Calculations on CHC adlayer on the Al/Ir-terminated IrAl(110) surface (periodic surface cell of 1.02 square nanometres) with rev-vdW-DF2 (remark: not checked against measurements) yield a mean energy of formation per adsorbate from CH4(g) and H2(g) at 6.8 per nm² of 3.40 eV, a mean energy of formation per adsorbate from CH4(g) and H2(g) at 7.8 per nm² of 3.51 eV, a mean energy of formation per adsorbate from CH4(g) and H2(g) at 8.8 per nm² of 3.69 eV and a mean energy of formation per adsorbate from CH4(g) and H2(g) at 9.8 per nm² of 3.82 eV.
Calculations on copper (111) substrate carrying an adsorbed layer of atomic silicon (periodic surface cell of 0.9 square nanometres) with RPBE//rev-vdW-DF2 (remark: at best metastable in rev-vdW-DF2) yield a mean energy of formation per adsorbate from SiH4(g) and H2(g) at 15.5 per nm² of 0.02 eV, a mean energy of formation per adsorbate from SiH4(g) and H2(g) at 16.6 per nm² of 0.11 eV and a mean energy of formation per adsorbate from SiH4(g) and H2(g) at 17.7 per nm² of 0.19 eV.
Calculations on Ni/Si-terminated NiSi(111) with an adlayer of Si atoms (periodic surface cell of 1.16 square nanometres) with optB88-vdW//rev-vdW-DF2 (remark: not checked against measurements) yield a mean energy of formation per adsorbate from SiH4(g) and H2(g) at 0.9 per nm² of -0.52 eV, a mean energy of formation per adsorbate from SiH4(g) and H2(g) at 2.6 per nm² of -0.51 eV and a mean energy of formation per adsorbate from SiH4(g) and H2(g) at 13.0 per nm² of -0.10 eV.
Calculations on an adlayer of HfCp on Hf/N-terminated HfN(100) (periodic surface cell of 1.03 square nanometres) with RPBE//rev-vdW-DF2 (remark: not checked against measurements) yield an adsorbate formation energy averaged over the layer, 1.0 nm⁻², with chemical potentials set by Hf(s), CH4(g) and H2(g) of 6.31 eV and an adsorbate formation energy averaged over the layer, 3.9 nm⁻², with chemical potentials set by Hf(s), CH4(g) and H2(g) of 5.88 eV.
Calculations on an adlayer of CH3C on Al/Co-terminated CoAl(110) (0.91 nm² cell) with optB88-vdW//rev-vdW-DF2 (remark: not checked against measurements; a forced packing, past saturation) yield a mean energy of formation per adsorbate from CH4(g) and H2(g) at 9.9 per nm² of 2.12 eV.
With r2SCAN+rVV10//rev-vdW-DF2, we obtain for an adlayer of Cp on Si-terminated hexagonal MoSi2(10-11) (periodic surface cell of 1.78 square nanometres) (remark: not checked against measurements; lies above a mixture of thinner and denser layers in rev-vdW-DF2) a mean energy of formation per adsorbate from CH4(g) and H2(g) at 1.1 per nm² of 6.11 eV.
With rev-vdW-DF2, we obtain for CH overlayer on W(110) (periodic surface cell of 1.14 square nanometres) (remark: at best metastable in rev-vdW-DF2; lies above a mixture of thinner and denser layers in rev-vdW-DF2) a mean energy of formation per adsorbate from CH4(g) and H2(g) at 11.4 per nm² of 0.64 eV.
With optB88-vdW//rev-vdW-DF2, we obtain for CH3C-covered Si-terminated IrSi(011) (cell axes b < a < c) (periodic surface cell of 1.57 square nanometres) (remark: not checked against measurements; the surface itself rearranges; at best metastable in rev-vdW-DF2) a mean energy of formation per adsorbate from CH4(g) and H2(g) at 10.2 per nm² of 2.82 eV.